DFT-PBEsol predicts that orthorhombic Ti2TaC (space group Cmmm, no. 65) has a density of states within about 0.2 eV of the Fermi level of 0.760 states/eV per atom and a mean Fermi velocity of 2.584 10⁵ m/s.
DFT (LDA) predicts that tetragonal Al4Rh3Ru (space group P4/mmm, no. 123) has a density of states within about 0.2 eV of the Fermi level of 0.174 states/eV per atom, a shear modulus (Hill average) of 129.1 GPa, a Young's modulus (Hill average) of 326.1 GPa, an elastic constant C11 of 402.5 GPa, an elastic constant C12 of 143.8 GPa and an elastic constant C13 of 141.2 GPa.
DFT-PBEsol gives rhombohedral AlPt4Nb2Ti (space group R-3m, no. 166) a density of states within about 0.2 eV of the Fermi level of 0.767 states/eV per atom.
HLE17 gives rhombohedral BiSnCu (space group R-3m, no. 166) (external pressure of 3 GPa) (remark: doubtful) a density of states within about 0.2 eV of the Fermi level of 0.368 states/eV per atom.